Calculations on a neutral Si vacancy (5-fold site) in Ba2Al4Si3Ge [P-4m2] (30-atom cell) with GGA-PBEsol yield a density of states within about 0.4 eV of the Fermi level of 0.372 states/eV per atom.